Computed values

The etch step (*O)3SiF + CF2(g) → (*O)2SiF-CF2-*O (CF2 inserting into the Si-O back bond) on a-SiO2 with F at an areal density of 4.1 × 10¹⁴ cm⁻² (at a site with one Si that starts bonded to F at 1.56, O at 1.61, O at 1.62 and O at 1.64 Å, whose 1.62 Å bond breaks, 1.45 nm² cell) was studied in rev-vdW-DF2//r²SCAN+rVV10 (remark: r2SCAN+rVV10 missed its lab check on barriers; one patch of a glass that a learned potential made; one site of one small amorphous model; the surface is metastable, as it has a lower form), where its E_a (from the adsorbed state) equals 0.55 eV, its ΔE_TS vs. isolated reactants equals 0.26 eV, its reverse barrier height equals 1.61 eV and its overall reaction barrier, taken as the greatest climb from any state to one after it equals 0.55 eV.
Within RPBE//rev-vdW-DF2, the reaction Al(acac)(CH3)* → Al(acac)* + CH3* on Al/Cu-terminated η2-CuAl(001) (axes b < c < a) (acac: acetylacetonate) (remark: this method puts whole depositions too far uphill) is found to have a reaction energy with each species adsorbed separately of 0.71 eV.
Within r²SCAN+rVV10, the etch step (*Ge)2GeF2 + H(g) → (*Ge)GeHF2 + *Ge• (H• breaking the Ge-Ge back bond; once the site has reacted with 1 F2) on F/Ge(111) at a coverage of one F on every top-layer Ge atom (1.25 nm² cell) (remark: an adsorbed atom starts beneath the surface) is found to have a zero-point term in the energy of reaction, referenced to the separated reactants of 0.19 eV.
Within HSE06 ΔSCF on r²SCAN geometries, a Zn atom (neighbours O at 2.06, 2.08, 2.10 and 2.12 Å; H at 1.72 Å; nearest metal Zn at 2.93 Å; 1.72 Å from the defect) at an O vacancy with one H 2.9 Å away (charge -1; as H on metal; the missing O was bonded to 4 Zn; the metals nearest to the vacant site are Zn at 1.5 Å, Zn at 1.6 Å, Zn at 1.8 Å, Zn at 2.3 Å and Zn at 3.2 Å) in amorphous In-Zn oxide (In:Zn = 1:2) (remark: not checked against measurements; a learned potential made the glass; it may ionize in a larger cell; metals trap two of the electrons, and in HSE06 such forms are almost never as stable as charge +1; without the cell's charged background, about 0.2 eV higher per unit of positive charge) is found to have a Zn 2p core-level binding energy shift relative to the Zn average in the defect-free film of -0.37 eV.
Within r²SCAN+rVV10, the reaction Ge-Se + CH3OH → Ge-OCH3 + H-Se of one molecule with one Ge-Se bond in amorphous GeSe (at one 2.42 Å bond picked as typical, with the attacked Ge bonded to 3 Se and 1 Ge, and the leaving Se to 2 Ge at an angle of 93° to the bond) (remark: barely checked against measurements; a learned potential made the glass; probably about 0.2 eV too low, to judge by coupled cluster on molecules; leaves out any barrier to the bond's final parting; a higher saddle may lie on the way) is found to have a reaction barrier measured from the free molecule and the empty glass of 2.61 eV and an activation energy E_a from the lowest-energy pre-reaction state at the bond of 1.58 eV.
The band of the antisymmetric stretch of H bonded to B and Ru (mixed with the symmetric stretch of H bonded to B and Ru; the lower in wavenumber of 2 such; one mode per cell) at the reacting site after the step BH3 → BH2* + H* on clean Ru(0001) surface (1.0 nm² cell) was studied in rev-vdW-DF2 (remark: such values missed their lab check in r2SCAN+rVV10; the product may have lower forms), where its harmonic vibrational wavenumber ν̃ equals 775 cm⁻¹.
The Hf-vacancy pair (Hf_Al–V_Al) in α-alumina in R-3c, rhombohedral (charge -1, spin 1/2, about C1 symmetry, nucleus: Al with 6 O at 1.84 to 1.99 Å, 1.99 Å from the atom with the most spin) was studied in DD-PBE0 on HSE06 geometries, where its e²qQ/h of ²⁷Al equals 5.13 MHz and its atomic spin population (Voronoi partitioning) equals -0.006 electrons.
The Ca-vacancy pair (Ca_Ga–V_Ga) in beta-gallium oxide in C2/m, monoclinic (charge -1, spin 1/2, on the Ga site with 4 O at a mean 1.84 Å and the Ga site with 6 O at a mean 2.00 Å, about C1 symmetry, nucleus: O with 1 O at 1.30 Å, 1 Ga at 2.18 Å and 1 Ca at 2.37 Å, with the most spin) was studied in HSE06, where its ¹⁷O A-tensor eigenvalue of smallest magnitude equals 36.8 MHz, its ¹⁷O principal hyperfine coupling constant (middle by magnitude) equals 40.3 MHz, its ¹⁷O principal hyperfine coupling constant (largest in magnitude) equals -219 MHz and its core correction A_1c to the ¹⁷O Fermi-contact hyperfine coupling equals 70.6 MHz.
Within HISS, Rh on Ga's site in zinc-blende GaAs in F-43m (net spin 1 μB at charge +1 and 2 μB at charge 0) (remark: the spin is unsure) is found to have an offset ΔQ of the potential energy curve minima for charge states +1 and 0 of 2.49 amu^½ Å and a maximum atomic displacement between charge states +1 and 0 of 0.12 Å.
Within DD-r²SCAN, N on O's site in monoclinic ZrO2 in P21/c (on the O site with 3 Zr neighbours at a mean 2.09 Å, net spin 0 μB at charge +1 and 1 μB at charge 0) (remark: one charge is never the lowest (negative U); a lower electronic state was found; such values missed their lab check) is found to have a Franck–Condon energy E_FC in final charge state +1, from the ground-state geometry of initial charge state 0 of 2.41 eV.
Within optB88-vdW//rev-vdW-DF2, the reaction Hf(HN(CH3)2)(N(CH3)2)3(NH)* → Hf(N(CH3)2)3(NH)* + HN(CH3)2* on Hf/N-terminated HfN(100) (remark: this method puts whole depositions too far uphill) is found to have a reaction energy with each species adsorbed separately of -0.45 eV.
Within r²SCAN on r²SCAN+rVV10 geometries, the reaction Si-N + H2 → Si-H + H-N of one molecule with one Si-N bond in non-crystalline Hf2Si2O5N2 (mean over 3 typical bonds) (remark: the same calculation in r2SCAN+rVV10 missed its lab check on reaction energies; a learned potential made the glass; the search is unsure in glasses with a metal; many such bonds gave no path; at some sites the attacked bond doesn't fully break) is found to have an energy of reaction from the separated gas molecule and glass, negative when energetically favored of 1.47 eV.
Within r²SCAN on r²SCAN+rVV10 geometries, an O atom (bonded to C, and to 2 W of the surface; one of 2 alike) of intact adsorbed W(CO)6 on clean W(110) surface (coverage 0.88 per nm²) (remark: partly dissociated, with a bond stretched by over 18%; at best metastable, as a reacted form is lower) is found to have a ground-state Bader charge of O of -1.13 e, a final-state Bader charge of O, including the core-hole charge of -0.75 e and a screening electrons gained by the adsorbate with the core hole (Bader count, which overstates charge transfer) of 0.81.
the reaction of [WO2(C6H4O2)(OH)(H2O)]⁻ with C6H6O2 in water to give [WO(C6H4O2)2(OH)]⁻ and 2 H2O (ligand, in any protonation state: catecholate) was studied in r²SCAN-D4/SMD//B3LYP-D4 with 12 explicit outer waters (remark: not checked against measurements, and ωB97M-V/SMD's mean absolute error on binding constants is 2.5 log units), where its log K value for the reaction at 25 °C equals -0.1.
Within HSE06, N in an interstitial position in InGaZnO4 (IGZO) in P2/m, monoclinic (Ga and Zn ordered in rows, charge 0, spin 1/2, about Cs symmetry, nucleus: N with 1 O at 1.34 Å, 1 Ga at 1.91 Å and 1 In at 2.18 Å, part of the defect and with the most spin) is found to have a principal component of A(¹⁴N) with the smallest absolute value of -6.97 MHz, a ¹⁴N HFC principal value A_ii (second largest in magnitude) of -9.64 MHz, a largest-magnitude principal value of the ¹⁴N hyperfine tensor of 107 MHz and a core polarisation term of the ¹⁴N isotropic HFCC of -38.4 MHz.
Within r2SCAN, an Ni atom inserted into amorphous La2Si2O7 (charge 0, mean over cells) (remark: a learned potential made the glass) is found to have a Bader net charge q_B of Ni at the initial site of the migration path of 0.18 e, a M_tot (initial state of migration) of 0.0 Bohr magnetons, a nearest-neighbour distance of Ni in the initial state of migration of 1.80 Å and a distortion energy of the amorphous matrix in the initial state of migration of 0.53 eV.
Within r2SCAN, Al on La's site next to Hf on La's site in hexagonal La2O3 in P-3m1 (charge +1, atom: Hf with 6 O at 2.10 to 2.19 Å, part of the defect) is found to have a ground-state Bader charge of Hf of 2.60 e.
the gas-phase dissociative electron ionization SiCl3(hmds) + e⁻ → SiCl3⁺ + hmds + 2 e⁻ (hmds: bis(trimethylsilyl)amido) was studied in ωB97M-V//ωB97X-D3(BJ) (remark: not checked against measurements), where its thermochemical threshold E_th(0 K) equals 12.67 eV.
Within HSE06, Bi on Y's site in cubic Y2O3 in Ia-3 (in its lowest form at each charge) (remark: its two charges lie on unlike sites or axes; not checked against measurements) is found to have a defect level E(0/-2) − E_v, hydrostatic strain with ΔV/V₀ = -1.5% of 4.734 eV, a defect level E(0/-2) − E_v, hydrostatic strain with ΔV/V₀ = +1.5% of 4.573 eV, a defect level (0/-2) above E_v with -2% biaxial strain in the (001) plane, in the energetically preferred orientation of 4.726 eV, a defect level (0/-2) above E_v with +2% biaxial strain in the (001) plane, in the energetically preferred orientation of 4.475 eV, a CTL (0/-2) from the valence band edge at -1% strain, [110] uniaxial loading, most favourable orientation of 4.661 eV and a CTL (0/-2) from the valence band edge at +1% strain, [110] uniaxial loading, most favourable orientation of 4.616 eV.
Ag at the Σ9 (114)[1-10] symmetric tilt boundary in face-centred cubic Rh (substituting for Rh, 0.82 solute atoms per nm²) was studied in LAK + Landauer transport (remark: the same calculation in r2SCAN missed its lab check on pure metals' clean boundaries; may not be converged), where its impurity-induced excess boundary resistance (resistance × area) equals 0.042 fΩ m², its resistance-area product equals 0.441 fΩ m², its electron reflection coefficient R (mean) equals 51.3 % and its Landauer conductance per unit area equals 1.164 ×10¹⁵ S/m².
the reaction Zn(iPr-amd)(C2H5)* → Zn(iPr-amd)* + C2H5* on Cu(111) (iPr-amd: N,N'-diisopropylacetamidinate) was studied in rev-vdW-DF2 (remark: this method puts whole depositions too far uphill), where its reaction energy with each species adsorbed separately equals 0.00 eV.
An O atom (bonded to 2 Ga and 1 Zn; 3.34 Å from the defect) at an O vacancy (charge +2; the missing O was bonded to 3 Ga and 1 Zn; nearest metals Ga at 2.4 Å, Ga at 2.4 Å, Ga at 2.5 Å, Zn at 2.7 Å and Zn at 3.0 Å) in a-Ga-Zn-O (cation ratio Ga:Zn = 2:1) was studied in LAK on r²SCAN geometries (remark: such values missed their lab check; a learned potential made the glass; includes a lasting rearrangement of the glass), where its NQCC C_Q for ¹⁷O equals 5.05 MHz.
Within r²SCAN molecular dynamics, the recoil ejection of HfF from the surface of rearranged form of amorphous HfO2 with F, then modified (O replaced by 2 F: 3.3 per nm²) (kick along the outward normal to the group HfF as a whole, which has 1 Hf-O and 5 Hf-F bonds to the surface and whose Hf lies 2.21 Å below the highest atom, 1.19 nm² cell at 0 K, one trajectory after a recoil of 15.31 eV) (remark: may be off, as the trajectory didn't conserve energy well; a learned potential made the glass) is found to have a potential energy change at 14.71 fs of 1.57 eV, a potential energy change at 27.47 fs of 3.17 eV, a potential energy change at 46.53 fs of 4.45 eV, a potential energy change at 65.2 fs of 5.67 eV, a potential energy change at 88.45 fs of 5.97 eV and a potential energy change at 114.45 fs of 6.95 eV.
Within HSE06 ΔSCF on r²SCAN+rVV10 geometries, a surface Al atom (bonded to 3 N, and to N of the adsorbate; level with the adsorbate-free surface's top heavy atom) beside reacted SiH3(NMe2) (split into C2H8NSi (on Al and N) and H (on Al)) on clean AlN(10-10) slab (coverage 1.08 per nm²) (remark: its lab check passed, but had no case like this; its calibration, in a metal, may not carry over; other products may be lower) is found to have an Al 2p3/2 core-level binding energy (CLBE, from the surface's pre-adsorption vacuum level, aligned to one measured peak) of 77.67 eV.